First-principles data

## SiC (No. 156)
PET-OMAD-S (machine-learned potential) results
energy difference ΔE with respect to the P63mc phase: 1.07 meV atom⁻¹

## zinc-blende ZnS (F-43m)
Stillinger-Weber (force field) results
energy difference ΔE with respect to the P63mc phase: -0.01 meV atom⁻¹